Within r2SCAN, VW₂CN₂ (space group Amm2) is found to have an electron-phonon coupling constant λ of 0.389 and an electrons' mean free path at 300 K of 7.485 nm. TiMo (space group Amm2) was studied in PBEsol, where its electron-phonon coupling constant λ equals 0.609 and its electrons' mean free path at 300 K equals 3.008 nm.